First-principles data

## the gas-phase reaction AlBr3(CO) → AlBr3 + CO
a collision-limit estimate on ωB97M-V//PBE0-D3(BJ) results
remark: not checked against measurements; at the collision or kT/h limit
upper limit of log10 k∞ (k∞ in s⁻¹) at 300 °C: 13.1
upper limit of log10 k∞ (k∞ in s⁻¹) at 400 °C: 13.1

## the gas-phase reaction Si(NMe2)3(dmp) → Si(NMe2)3 + dmp, dmp: 3-dimethylaminopropyl
a collision-limit estimate on ωB97M(2)//PBE0-D3(BJ) results
remark: not checked against measurements
upper limit of log10 k∞ (k∞ in s⁻¹) at 200 °C: -20.2
upper limit of log10 k∞ (k∞ in s⁻¹) at 300 °C: -12.8
upper limit of log10 k∞ (k∞ in s⁻¹) at 400 °C: -7.6

## gas-phase reaction YCp2Ph → YCp2 + Ph
a collision-limit estimate on ωB97M-V//PBE0-D3(BJ) results
remark: not checked against measurements
upper limit of log10 k∞ (k∞ in s⁻¹) at 200 °C: -19.9
upper limit of log10 k∞ (k∞ in s⁻¹) at 300 °C: -13.1
upper limit of log10 k∞ (k∞ in s⁻¹) at 400 °C: -8.3

## the gas-phase reaction MoOF4 → MoOF3 + F
a collision-limit estimate on ωB97M(2)//PBE0-D3(BJ) results
remark: not checked against measurements
upper limit of log10 k∞ (k∞ in s⁻¹) at 200 °C: -28.7
upper limit of log10 k∞ (k∞ in s⁻¹) at 300 °C: -20.4
upper limit of log10 k∞ (k∞ in s⁻¹) at 400 °C: -14.6

## gas-phase reaction BiCl → Bi + Cl
a collision-limit estimate on PBE0-D3(BJ) results
remark: not checked against measurements; spin-orbit coupling is treated only roughly
upper limit of log10 k∞ (k∞ in s⁻¹) at 200 °C: -18.3
upper limit of log10 k∞ (k∞ in s⁻¹) at 300 °C: -12.5
upper limit of log10 k∞ (k∞ in s⁻¹) at 400 °C: -8.4

## gas-phase reaction ZrCl(NMe2)3 → ZrCl(NMe2)2 + NMe2
a collision-limit estimate on CCSD(T)//PBE0-D3(BJ) results
remark: not checked against measurements
upper limit of log10 k∞ (k∞ in s⁻¹) at 200 °C: -22.0
upper limit of log10 k∞ (k∞ in s⁻¹) at 300 °C: -14.7
upper limit of log10 k∞ (k∞ in s⁻¹) at 400 °C: -9.5

## gas-phase reaction Sb(SiH3)3 → Sb(SiH3)2 + SiH3
a collision-limit estimate on r2SCAN-D4//PBE0-D3(BJ) results
remark: not checked against measurements
upper limit of log10 k∞ (k∞ in s⁻¹) at 200 °C: -7.1
upper limit of log10 k∞ (k∞ in s⁻¹) at 300 °C: -2.6
upper limit of log10 k∞ (k∞ in s⁻¹) at 400 °C: 0.5

## gas-phase reaction SnCl2(C2H4) → SnCl2 + C2H4
a collision-limit estimate on PBE0-D3(BJ) results
remark: not checked against measurements; a ligand is only loosely held
upper limit of log10 k∞ (k∞ in s⁻¹) at 200 °C: 12.7

## the gas-phase reaction InH2(CF3) → InH2 + CF3
a collision-limit estimate on ωB97M(2)//PBE0-D3(BJ) results
remark: not checked against measurements
upper limit of log10 k∞ (k∞ in s⁻¹) at 200 °C: -12.4
upper limit of log10 k∞ (k∞ in s⁻¹) at 300 °C: -7.3
upper limit of log10 k∞ (k∞ in s⁻¹) at 400 °C: -3.7

## the gas-phase reaction GaMe(OMe)2 → Ga(OMe)2 + Me
a collision-limit estimate on PBE0-D3(BJ) results
remark: not checked against measurements
upper limit of log10 k∞ (k∞ in s⁻¹) at 200 °C: -16.0
upper limit of log10 k∞ (k∞ in s⁻¹) at 300 °C: -10.0
upper limit of log10 k∞ (k∞ in s⁻¹) at 400 °C: -5.8

## the gas-phase reaction TaF4(OEt) → TaF3(OEt) + F
a collision-limit estimate on r2SCAN-D4//PBE0-D3(BJ) results
remark: not checked against measurements
upper limit of log10 k∞ (k∞ in s⁻¹) at 200 °C: -47.8
upper limit of log10 k∞ (k∞ in s⁻¹) at 300 °C: -36.5
upper limit of log10 k∞ (k∞ in s⁻¹) at 400 °C: -28.5

## the gas-phase reaction Cu(hfac)(NCMe) → Cu(hfac) + MeCN, NCMe: acetonitrile, hfac: hexafluoroacetylacetonato
a collision-limit estimate on PBE0-D3(BJ) results
remark: not checked against measurements
upper limit of log10 k∞ (k∞ in s⁻¹) at 200 °C: 1.0
upper limit of log10 k∞ (k∞ in s⁻¹) at 300 °C: 3.7
upper limit of log10 k∞ (k∞ in s⁻¹) at 400 °C: 5.6

## gas-phase reaction AuMe3(vtms) → AuMe3 + SiMe3(vinyl), vtms: vinyltrimethylsilane
a collision-limit estimate on CCSD(T)//PBE0-D3(BJ) results
remark: not checked against measurements; at the collision or kT/h limit
upper limit of log10 k∞ (k∞ in s⁻¹) at 400 °C: 13.1

## gas-phase reaction [La(iBu)3]2 → 2 La(iBu)3
a collision-limit estimate on ωB97M-V//PBE0-D3(BJ) results
remark: not checked against measurements
upper limit of log10 k∞ (k∞ in s⁻¹) at 200 °C: 0.0
upper limit of log10 k∞ (k∞ in s⁻¹) at 300 °C: 3.4
upper limit of log10 k∞ (k∞ in s⁻¹) at 400 °C: 5.8

## gas-phase reaction AlH2I → AlH2 + I
a collision-limit estimate on PBE0-D3(BJ) results
remark: not checked against measurements
upper limit of log10 k∞ (k∞ in s⁻¹) at 200 °C: -21.7
upper limit of log10 k∞ (k∞ in s⁻¹) at 300 °C: -15.1
upper limit of log10 k∞ (k∞ in s⁻¹) at 400 °C: -10.5

## gas-phase reaction SiMe3(CH2SiMe3) → SiMe3 + CH2SiMe3
a collision-limit estimate on ωB97M(2)//PBE0-D3(BJ) results
remark: not checked against measurements
upper limit of log10 k∞ (k∞ in s⁻¹) at 200 °C: -22.5
upper limit of log10 k∞ (k∞ in s⁻¹) at 300 °C: -14.9
upper limit of log10 k∞ (k∞ in s⁻¹) at 400 °C: -9.6

## the gas-phase reaction Ga(dmp)3 → Ga(dmp)2 + dmp, dmp: 3-dimethylaminopropyl
a collision-limit estimate on ωB97M(2)//PBE0-D3(BJ) results
remark: not checked against measurements
upper limit of log10 k∞ (k∞ in s⁻¹) at 200 °C: -13.1
upper limit of log10 k∞ (k∞ in s⁻¹) at 300 °C: -6.9
upper limit of log10 k∞ (k∞ in s⁻¹) at 400 °C: -2.6

## gas-phase reaction SiMe3(dmp) → SiMe3 + dmp, dmp: 3-dimethylaminopropyl
a collision-limit estimate on PBE0-D3(BJ) results
remark: not checked against measurements
upper limit of log10 k∞ (k∞ in s⁻¹) at 200 °C: -18.9
upper limit of log10 k∞ (k∞ in s⁻¹) at 300 °C: -12.0
upper limit of log10 k∞ (k∞ in s⁻¹) at 400 °C: -7.2

## the gas-phase reaction ZnCl2(OH2) → ZnCl2 + H2O
a collision-limit estimate on ωB97M-V//PBE0-D3(BJ) results
remark: not checked against measurements
upper limit of log10 k∞ (k∞ in s⁻¹) at 200 °C: 9.5
upper limit of log10 k∞ (k∞ in s⁻¹) at 300 °C: 10.5
upper limit of log10 k∞ (k∞ in s⁻¹) at 400 °C: 11.2

## gas-phase reaction NbO(OMe)3 → NbO(OMe)2 + OMe
a collision-limit estimate on ωB97M-V//PBE0-D3(BJ) results
remark: not checked against measurements
upper limit of log10 k∞ (k∞ in s⁻¹) at 200 °C: -29.0
upper limit of log10 k∞ (k∞ in s⁻¹) at 300 °C: -20.5
upper limit of log10 k∞ (k∞ in s⁻¹) at 400 °C: -14.6

## gas-phase reaction NbCl → Nb + Cl
a collision-limit estimate on CCSD(T)//PBE0-D3(BJ) results
remark: not checked against measurements; spin-orbit coupling is treated only roughly
upper limit of log10 k∞ (k∞ in s⁻¹) at 200 °C: -33.0
upper limit of log10 k∞ (k∞ in s⁻¹) at 300 °C: -24.6
upper limit of log10 k∞ (k∞ in s⁻¹) at 400 °C: -18.8

## the gas-phase reaction Ru(EtCp)Me(CO)2 → Ru(EtCp)Me(CO) + CO
a collision-limit estimate on PBE0-D3(BJ) results
remark: not checked against measurements
upper limit of log10 k∞ (k∞ in s⁻¹) at 200 °C: -5.7
upper limit of log10 k∞ (k∞ in s⁻¹) at 300 °C: -1.5
upper limit of log10 k∞ (k∞ in s⁻¹) at 400 °C: 1.4

## the gas-phase reaction LaCl3(CO) → LaCl3 + CO
a collision-limit estimate on ωB97M-V//PBE0-D3(BJ) results
remark: not checked against measurements
upper limit of log10 k∞ (k∞ in s⁻¹) at 200 °C: 12.2
upper limit of log10 k∞ (k∞ in s⁻¹) at 300 °C: 13.1

## gas-phase reaction SiH3Et → SiH3 + Et
a collision-limit estimate on PBE0-D3(BJ) results
remark: not checked against measurements
upper limit of log10 k∞ (k∞ in s⁻¹) at 200 °C: -18.2
upper limit of log10 k∞ (k∞ in s⁻¹) at 300 °C: -11.7
upper limit of log10 k∞ (k∞ in s⁻¹) at 400 °C: -7.2

## gas-phase reaction HfF4(NH3) → HfF4 + NH3
a collision-limit estimate on ωB97M-V//PBE0-D3(BJ) results
remark: not checked against measurements
upper limit of log10 k∞ (k∞ in s⁻¹) at 200 °C: 5.7
upper limit of log10 k∞ (k∞ in s⁻¹) at 300 °C: 7.6
upper limit of log10 k∞ (k∞ in s⁻¹) at 400 °C: 8.9

## gas-phase reaction VI3 → VI2 + I
a collision-limit estimate on PBE0-D3(BJ) results
remark: not checked against measurements
upper limit of log10 k∞ (k∞ in s⁻¹) at 200 °C: -6.3
upper limit of log10 k∞ (k∞ in s⁻¹) at 300 °C: -2.5
upper limit of log10 k∞ (k∞ in s⁻¹) at 400 °C: 0.2

## gas-phase reaction TiCpI3 → TiCpI2 + I
a collision-limit estimate on ωB97M(2)//PBE0-D3(BJ) results
remark: not checked against measurements
upper limit of log10 k∞ (k∞ in s⁻¹) at 200 °C: -7.9
upper limit of log10 k∞ (k∞ in s⁻¹) at 300 °C: -3.3
upper limit of log10 k∞ (k∞ in s⁻¹) at 400 °C: -0.1

## gas-phase reaction TiBr(OMe)3 → TiBr(OMe)2 + OMe
a collision-limit estimate on r2SCAN-D4//PBE0-D3(BJ) results
remark: not checked against measurements
upper limit of log10 k∞ (k∞ in s⁻¹) at 200 °C: -23.7
upper limit of log10 k∞ (k∞ in s⁻¹) at 300 °C: -16.0
upper limit of log10 k∞ (k∞ in s⁻¹) at 400 °C: -10.6

## gas-phase reaction Ru(PhEt)(tBu-dad) → Ru(tBu-dad) + PhEt, PhEt: ethylbenzene, tBu-dad: 1,4-di-tert-butyl-1,4-diazabutadiene
a collision-limit estimate on ωB97M(2)//PBE0-D3(BJ) results
remark: not checked against measurements; far from the other functionals; a ground state's spin is unsure
upper limit of log10 k∞ (k∞ in s⁻¹) at 200 °C: -17.4
upper limit of log10 k∞ (k∞ in s⁻¹) at 300 °C: -10.6
upper limit of log10 k∞ (k∞ in s⁻¹) at 400 °C: -5.9

## the gas-phase reaction IrCp(CO)(NMe3) → IrCp(CO) + NMe3
a collision-limit estimate on r2SCAN-D4//PBE0-D3(BJ) results
remark: not checked against measurements; a ground state's spin is unsure
upper limit of log10 k∞ (k∞ in s⁻¹) at 200 °C: 3.3
upper limit of log10 k∞ (k∞ in s⁻¹) at 300 °C: 6.1
upper limit of log10 k∞ (k∞ in s⁻¹) at 400 °C: 8.1

## gas-phase reaction GeF2(OH)2 → GeF2(OH) + OH
a collision-limit estimate on ωB97M(2)//PBE0-D3(BJ) results
remark: not checked against measurements
upper limit of log10 k∞ (k∞ in s⁻¹) at 200 °C: -30.1
upper limit of log10 k∞ (k∞ in s⁻¹) at 300 °C: -21.6
upper limit of log10 k∞ (k∞ in s⁻¹) at 400 °C: -15.7

## the gas-phase reaction VBr3 → VBr2 + Br
a collision-limit estimate on PBE0-D3(BJ) results
remark: not checked against measurements
upper limit of log10 k∞ (k∞ in s⁻¹) at 200 °C: -14.6
upper limit of log10 k∞ (k∞ in s⁻¹) at 300 °C: -9.3
upper limit of log10 k∞ (k∞ in s⁻¹) at 400 °C: -5.6